| Crystal | Space group | Theory | Result |
|---|---|---|---|
| Ga1 Ni1 Rh1 Zr1 | I-4m2 | r2SCAN | quadrupole coupling size (Ni) 19.7 MHz; highest NQR line (Ni) 9.87 MHz; field gradient Vzz (Rh) -5.28 ×10²¹ V/m²; field gradient's asymmetry (Rh) 0.00; field gradient Vzz (Ga) 2.25 ×10²¹ V/m²; field gradient's asymmetry (Ga) 0.00 |
| Ca1 Ge2 Mg1 Ni2 | P-3m1 | r2SCAN | quadrupole coupling size (Mg) 7.00 MHz; highest NQR line (Mg) 2.10 MHz; field gradient Vzz (Ni) 2.04 ×10²¹ V/m²; field gradient's asymmetry (Ni) 0.00; quadrupole coupling size (Ni) 8.00 MHz; highest NQR line (Ni) 4.00 MHz |
| As1 O5 Ta1 | P4/n | r2SCAN | quadrupole coupling size (As) 33.7 MHz; highest NQR line (As) 16.8 MHz |
| Co1 Rh2 Ta1 | P4/mmm | r2SCAN | quadrupole coupling size (Co) 43.0 MHz; highest NQR line (Co) 9.21 MHz; field gradient Vzz (Rh) -5.30 ×10²¹ V/m²; field gradient's asymmetry (Rh) 0.88 |
| O4 Ru1 Sb1 | I4_1md | r2SCAN | quadrupole coupling size (Sb) 81.6 MHz; highest NQR line (Sb) 24.5 MHz |
| Al1 Cs1 Te4 Th1 | P2_1/m | r²SCAN+rVV10 | quadrupole coupling size (Al) 3.01 MHz; highest NQR line (Al) 0.814 MHz; field gradient Vzz (Th) -28.2 ×10²¹ V/m²; field gradient's asymmetry (Th) 0.82; quadrupole coupling size (Th) 2121 MHz; highest NQR line (Th) 578 MHz |
| Co1 Ge1 Nb1 | Pnma | r2SCAN | quadrupole coupling size (Co) 17.9 MHz; highest NQR line (Co) 3.73 MHz; field gradient Vzz (Ge) 2.91 ×10²¹ V/m²; field gradient's asymmetry (Ge) 0.65; quadrupole coupling size (Ge) 13.8 MHz; highest NQR line (Ge) 2.22 MHz |
| Ca2 Ga4 Ge1 Pt3 | P-4m2 | r2SCAN | quadrupole coupling size (Ge) 50.9 MHz; highest NQR line (Ge) 8.48 MHz |
| Mg1 Rb2 Sb2 Yb1 | P-4m2 | r²SCAN+rVV10 | quadrupole coupling size (Mg) 3.72 MHz; highest NQR line (Mg) 1.12 MHz; field gradient Vzz (Sb) -17.6 ×10²¹ V/m²; field gradient's asymmetry (Sb) 0.67; quadrupole coupling size (Sb) 231 MHz; highest NQR line (Sb) 64.5 MHz |
| TaMo2Si6 | C222 | r2SCAN | quadrupole coupling size (Mo) 1.50 MHz; highest NQR line (Mo) 0.442 MHz |
| La2 Na1 O6 Pt1 | P2_1/c | r2SCAN | quadrupole coupling size (La) 48.1 MHz; highest NQR line (La) 10.3 MHz |
| VC10N2H8F3 | I222 | r²SCAN+rVV10 | quadrupole coupling size (V) 12.9 MHz; highest NQR line (V) 2.51 MHz |